DFT results

Q: What does harmonic transition-state theory on RPBE//rev-vdW-DF2 give for the loss of one N atom from adsorbed MoN(CO)₂ to the Mo(110) surface, leaving Mo(CO)₂* and N*?
A: The log10 of the forward rate constant in s⁻¹ (200 °C) is 4.3, the log10 of the forward rate constant in s⁻¹ (300 °C) is 5.8, the log10 of the forward rate constant in s⁻¹ (400 °C) is 6.8 and the log10 of the backward rate constant in s⁻¹ (300 °C, per site at unit coverages) is 7.3.

Task: estimate the harmonic transition-state theory on RPBE//rev-vdW-DF2 result for the reaction AlH(acac)* → AlH* + acac* on Ru(0001) (acac: acetylacetonate).
Answer: log10 of the forward rate constant in s⁻¹ (200 °C) -11.5, log10 of the forward rate constant in s⁻¹ (300 °C) -7.5, log10 of the forward rate constant in s⁻¹ (400 °C) -4.6 and log10 of the backward rate constant in s⁻¹ (300 °C, per site at unit coverages) 10.9

Q: What does harmonic transition-state theory on r2SCAN+rVV10//rev-vdW-DF2 give for the decomposition of surface-bound CH$_3$OH to surface-bound CH$_2$OH and hydrogen adatom on Rh(111) (remark: the same calculation in rev-vdW-DF2 missed its lab check on barriers; the slab's lower magnetic state isn't used)?
A: The log10 of the forward rate constant in s⁻¹ (200 °C) is 6.8, the log10 of the forward rate constant in s⁻¹ (300 °C) is 7.7, the log10 of the forward rate constant in s⁻¹ (400 °C) is 8.4, the log10 of the backward rate constant in s⁻¹ (300 °C, per site at unit coverages) is 5.8 and the log10 of the reaction probability per collision from the gas (300 °C) is -1.5.